First-principles data

r²SCAN predicts that orthorhombic LaYNiO4 in No. 36 has a computed direct gap Eg^dir of 2.12 eV.